Crystal & Symmetry & Case & Functional & Remark & Result \\
\hline
ordered Hf$_{0.5}$Zr$_{0.5}$O$_{2}$ & Pc & Au$_{\mathrm{Hf}}$, total magnetic moment 1 μB for q = 0 and 0 μB for q = -1 & r2SCAN + one-dimensional multiphonon theory with HSE06 coupling & the host also self-traps holes; near or past the s-wave limit, so it only shows fast capture; depends on where the coupling is taken; such values missed their lab check badly, and real capture can be far faster & hole capture cross-section σ$_{p}$ at 300 K via direct multiphonon emission, defect charge q = -1 before capture 2.9e-13 cm² \\
MgO & Fm-3m & Hg on Mg's site, net spin 2 μB at charge +2 and 1 μB at charge +1 & DD-r2SCAN + one-dimensional multiphonon theory with HSE06 coupling & other routes probably dominate; depends on where the coupling is taken; such values missed their lab check badly, and real capture can be far faster & hole capture cross-section σ$_{p}$ at 300 K via direct multiphonon emission, defect charge q = +1 before capture 1.8e-21 cm² \\
monoclinic HfO$_{2}$ & - & V$_{\mathrm{O}}$–Lu$_{\mathrm{Hf}}$ complex, 3-fold Hf-coordinated O site, mean distance 2.08 Å, total magnetic moment 1 μB for q = 0 and 0 μB for q = -1 & DD-r2SCAN + one-dimensional multiphonon theory with HSE06 coupling & such values missed their lab check badly, and real capture can be far faster & electron capture cross section by direct multiphonon emission at 300 K for the defect in charge state 0 4.7e-17 cm² \\
4H-SiC & - & V$_{\mathrm{C}}$–P$_{\mathrm{Si}}$ complex, hk pair with h on the Si sublattice and k on the C sublattice, net magnetic moment 1 μB when the charge is 0 and 0 μB when it is -1 & r2SCAN + one-dimensional multiphonon theory with HSE06 coupling & such values missed their lab check badly, and real capture can be far faster & electron capture cross section by direct multiphonon emission at 300 K for the defect in charge state 0 7e-15 cm² \\
AlN & - & V$_{\mathrm{N}}$–Ge$_{\mathrm{Al}}$ complex, M$_{tot}$ = 1 μ_B at q = -1, M$_{tot}$ = 0 μ_B at q = -2, metastable state at q = -2 & HISS + one-dimensional multiphonon theory with HSE06 coupling & one charge is never the lowest (negative U); a lower electronic state was found; other routes probably dominate; depends on where the coupling is taken; such values missed their lab check badly, and real capture can be far faster & electron capture cross section by direct multiphonon emission at 300 K for the defect in charge state -1 1.1e-18 cm² \\
beta-Ga2O3 & C2/m & Al on Ga's site next to a vacancy of O, on the O site with 3 Ga neighbours at a mean 1.91 Å and the Ga site with 6 O neighbours at a mean 2.00 Å, net spin 1 μB at charge +1 and 0 μB at charge 0, in a metastable form at charge 0 & HISS + one-dimensional multiphonon theory with HSE06 coupling & one charge is never the lowest (negative U); the pair isn't bound at some charges; one vibration describes it poorly; near or past the s-wave limit, so it only shows fast capture; such values missed their lab check badly, and real capture can be far faster & electron capture cross section by direct multiphonon emission at 300 K for the defect in charge state +1 1.3e-12 cm² \\
low quartz (SiO$_{2}$) & - & F$_{\mathrm{i}}$, M$_{tot}$ = 0 μ_B at q = +1, M$_{tot}$ = 1 μ_B at q = 0, metastable state at q = 0 & HISS + one-dimensional multiphonon theory with HSE06 coupling & the same atoms are lower as another defect; a lower electronic state was found; such values missed their lab check badly, and real capture can be far faster & hole capture cross-section σ$_{p}$ at 300 K via direct multiphonon emission, defect charge q = 0 before capture 7.1e-19 cm² \\